Calculated properties

Calculations on the band of the antisymmetric N-H stretch of NH2 bonded to Si (2 modes per cell) at the reacting site after the step N-H* + HfCl4 → N-HfCl3* + HCl on Si(100)-(2×1), with one NH2 and one H on each dimer, and every NH2 on the same side of the row (1.2 nm² cell) with GGA-PBEsol (remark: not checked against measurements; the product may have lower forms; rough, from few k-points) yield an infrared band strength per cell, summed over the two in-plane axes of 110 km/mol. With rev-vdW-DF2, we obtain for the band of the antisymmetric C-H stretch of CH3 bonded to N (the higher in wavenumber of 2 such; 4 modes per cell) at the reacting site before the step O-H* + O-Hf(C5H5)(NMe2)2* → (O)2Hf(C5H5)(NMe2)* + HNMe2 (earlier: HfCp(NMe2)3 binds at O-H and loses NMe2 as HNMe2) on amorphous SiO2 with 4.1 OH per nm² (1.5 nm² cell) (remark: not checked against measurements; one small patch, and a learned potential made the glass) an integrated IR absorption intensity per cell, polarised along the surface normal of 17 km/mol. Calculations on the band of the scissor of NH2 bonded to Hf and Si (the lower in wavenumber of 2 such; 2 modes per cell) at the reacting site after the step N-H* + Hf(OMe)4 → N-Hf(OMe)3* + MeOH on β-Si3N4(0001) with 6.0 NH2/nm² and 6.0 NH/nm² (A_cell = 1.5 nm²) with r²SCAN+rVV10 (remark: not checked against measurements; the product may have lower forms) yield an integrated IR absorption intensity per cell, polarised along the surface normal of 34 km/mol.